r²SCAN+D3(BJ) run on Mo2SSe3 in P3m1, neutral Se vacancy (site 3 of 3), 24-atom cell finished: average outward breathing displacement of the defect's nearest neighbours = -0.040 Å, largest displacement of a host atom = 0.044 Å
DFT-HSE06 run on Mg2CdZnO4 in Cm, neutral H interstitial, 32-atom cell finished: calculated largest energy gap near the Fermi level = 2.287 eV, calculated E_gap (HOMO-LUMO) = 0.000 eV
DFT-PBEsol run on Fe5Si in P-3m1, #164, Al substituting for Si (Al_Si), 1-in-6 replacement finished: a = 3.937 Å, cell length c = 4.823 Å, mean distance between the dopant and its 8 nearest neighbours = 2.454 Å, relative change in volume per atom = 0.802 %
DFT-r2SCAN run on ordered Cd0.25Hg0.75Te in Pmn21, #31, Sb substituting for Te (Sb_Te) (site 2 of 3), 1-in-16 replacement finished: ΔE_sub = 1.16 eV
HISS run on Ag2Ga2STe3 in C2 finished: calculated largest energy gap near the Fermi level = 1.758 eV, calculated E_gap (HOMO-LUMO) = 1.758 eV
optB88-vdW run on In3Ir2TiZr2 in Amm2, #38, Nb substituting for Zr (Nb_Zr), 1-in-6 replacement finished: density of states within about 0.4 eV of the Fermi energy = 0.528 states/eV per atom
DFT-r2SCAN run on Al2BaSi2 in I4/mmm, #139, (101) surface plane, 8.0 Å thick layer finished: density of states within about 0.2 eV of the Fermi energy = 0.286 states/eV per atom
HSE12s run on Au3Co2Hf3 in P-62m, #189, (10-10) surface plane, 6.0 Å thick layer (remark: doubtful: it includes the strain energy of another functional's geometry) finished: surface formation energy = 2.49 J m⁻²
r²SCAN+SOC run on CoGa2 in P21/m, Al substituting for Ga (11-fold site), 1 in 24 finished: density of states within about 0.4 eV of the Fermi energy = 0.372 states/eV per atom
DFT-HSE06 run on TeSe2, Ta substituting for Te (Ta_Te) in a sheet, 1-in-16 replacement finished: WF = 5.09 eV
DFT-PBEsol run on Pd2PtCo3 in C2/m, #12, (100) surface plane, 21.9 Å thick layer finished: WF = 4.90 eV
DFT-PBEsol run on MnMg4STe4 in I-4, #82, (100) surface plane, 14.7 Å thick layer finished: ionization energy = 5.02 eV